Calculated properties

## threefold-coordinated C atom (Si_3≡C•) near the interface of SiO2 on polar 4H-SiC faces, 0.8 Å into the 4H-SiC from interface 2, the C face, (000-1), of 4H-SiC against SiO2, total charge 0, reaction: C-F + H2O → C-OH + HF
DFT (r2SCAN) results
remark: one path at one site in one model; an end point may not be fully relaxed; not checked against measurements
E(TS) w.r.t. isolated passivated site (q = 0) + gas-phase H2O: 3.59 eV
E_final − [E(isolated neutral passivated site) + E(H2O, gas)]: -0.25 eV